Task: estimate the PET-OMat-S (machine-learned potential) result for ZnGa4 (Ccce).
Answer: formation energy 0.04 eV per atom

Q: What does r2SCAN meta-GGA give for LaYAlScO6 (R3)?
A: The formation energy is -3.59 eV per atom.

Q: What does r2SCAN meta-GGA give for Hf4CN2 (I4/mmm)?
A: The formation energy is -1.50 eV per atom.

Q: What does PET-OMAD-S (machine-learned potential) give for defect chalcopyrite HgAl2Te4?
A: The formation energy is -0.34 eV per atom.

Q: What does RPBE give for SbBN2 (R3m) (remark: doubtful: it includes the strain energy of another functional's geometry)?
A: The formation energy is 0.54 eV per atom.

Task: estimate the PW91 result for Pt3Zn3Al2 (R3m) (remark: doubtful: it includes the strain energy of another functional's geometry).
Answer: formation energy -0.48 eV per atom

Q: What does rev-vdW-DF2 give for MoReS4 (P-3m1) (remark: doubtful: it includes the strain energy of another functional's geometry)?
A: The formation energy is -0.78 eV per atom.

Task: estimate the SevenNet-l3i5 (machine-learned potential) result for FeCoPdMn (Pmmm) (remark: doubtful: it relaxed to a cell whose proportions differ from the given one's by over 8%).
Answer: formation energy 0.02 eV per atom